First-principles data

r2SCAN+rVV10 predicts that a C atom (in a molecule with no bond to the surface; bonded to 3 H and C; one of 6 alike) of intact adsorbed W(NtBu)2(NMe2)2 on α-cristobalite SiO$_2$ (101) with a trimethylsiloxy grafting density of 2.4 nm⁻² and a surface OH density of 2.4 nm⁻² (coverage 0.61 per nm²) (remark: one of several forms of this termination) has a d_C-H of 1.09 Å, a bonded C–C distance of 1.53 Å and a z coordinate relative to the highest non-hydrogen atom of the slab without adsorbate of 3.5 Å.